a free-standing (11-20) film of 6 cation layers cut from α (corundum, R-3c) Al2O3, indexed on a 4.8 × 4.8 × 13.0 Å cell, with 1 × (3 O replaced by 2 N) on each face per 36 Å² cell by r²SCAN+rVV10 (remark: not checked against measurements) → mean d(M–O_4c) at the surface 1.94 Å, mean Bader charge qB of μ_4-O at the surface -1.69 e
substrate-free film of 6 cation layers cut parallel to (0001) from a wurtzite-type GaN crystal (P63mc), 2×2 cell, with 2 × (OH⁻ added on the positive face and H⁺ added on the negative face) per 35 Å² cell by r²SCAN+rVV10 (remark: not checked against measurements) → average M–O_4c bond length on the positive polar face 1.99 Å, average Bader charge of 4-fold coordinated O on the positive polar surface -1.33 e